Task: estimate the DFT-r2SCAN result for Co2CuAl3 intermetallic (P-3m1).
Answer: density 6.04 g/cm³, energy above competing phases 37 meV/atom, cohesive energy 4.43 eV/atom and states at Fermi level 0.21 per eV per atom